r2SCAN+rVV10 gives the removal of one surface atom as ZrF4(g) on fluorinated monoclinic ZrO2(001) with 7.5 bridging F/nm², after adsorption of 3.7 HF/nm² (periodic surface cell, 1.07 nm² in area) (remark: not checked against measurements; an upper bound) a removal energy (at the easiest site found, with any ligands taken from the surface) of 5.25 eV.
r2SCAN+rVV10 gives the removal of one surface atom as H2O(g) on OH-bearing a-InGaZnO4 + 3.4 HF(ads)/nm² in a rearranged geometry (periodic surface cell, 1.16 nm² in area) (remark: not checked against measurements; a rebuilt layer, which a real surface needn't reach; an upper bound; one patch of a glass that a learned potential made) a removal energy (at the easiest site found, with any ligands taken from the surface) of 1.28 eV.